At the r2SCAN+SOC level, an oxygen dopant on a sulfur site in Pd$_4$S [P$\bar{4}$2$_1$c] (1 in 8) shows an electronic DOS in a window of about ±0.4 eV centered on the Fermi energy of 0.590 states/eV per atom.
According to DFT (LDA), SnSi3Ge4 [P-43m] has a modulus of rigidity (Hill average) of 54.05 GPa, a Hill-averaged Young's modulus of 131.3 GPa and an energy of mixing ΔE$_{mix}$ (reference states: SiGe and SnGe, both in space group F$\bar{4}$3m) of 32.80 meV per atom.
According to PBE+D3(BJ), InAl2Ga3N6 [Cm] has a hole eff. mass (directional harmonic avg.) of 0.599 mₑ.
According to DFT-PBEsol, a neutral gallium vacancy in ordered In$_{0.5}$Ga$_{0.5}$AlO$_3$ [R3] (40-atom cell, from the pure elements) has a formation energy E$_f$ of 8.97 eV.
According to DFT-PBE, MoSi2-type Ti2Zn [I4/mmm] (remark: doubtful: it includes the strain energy of another functional's geometry) has a ΔH$_f$ of -0.14 eV per atom.
According to MACE-MPA-0 (machine-learned potential), Zn$_2$Cs$_2$B$_2$As$_3$PO$_{16}$ [P1] has a cell volume per atom of 16.3 Å3/atom.
According to DFT-PBE, a neutral silicon vacancy (next to 4 Si) in CSi$_3$ [R3m] (28-atom cell) (remark: doubtful) has an electronic DOS in a window of about ±0.4 eV centered on the Fermi energy of 0.170 states/eV per atom.
At the WC level, Ag$_3$Li [Fmmm] shows an electronic DOS in a window of about ±0.4 eV centered on the Fermi energy of 0.279 states/eV per atom.
According to LAK, neutral titanium on the iridium site in A15 IrTi$_3$ [Pm$\bar{3}$n] (32-atom cell) (remark: doubtful: the average over energy may be far from the value at the Fermi level itself, and can even change the other way) has an electronic DOS in a window of about ±0.4 eV centered on the Fermi energy of 1.192 states/eV per atom.
According to DFT-PBE, GaIn$_2$PAs$_2$ [P3m1] has a ΔH$_f$ of -0.26 eV per atom.
At the DFT-PBE level, a zirconium dopant on a tantalum site in NbTaO$_5$ [Pm] (1 in 4) shows a lattice parameter a of 3.889 Å, a lattice constant b of 3.899 Å, a unit-cell parameter c of 6.929 Å, an average distance from the dopant site to its 6 nearest neighbors of 2.095 Å and a change in average atomic volume of 1.613 %.
At the GLLB-SC level, a two-dimensional (2D) nanosheet of InSe [R3m] (2 layers) shows a hole eff. mass (directional harmonic avg.) of 2.354 mₑ.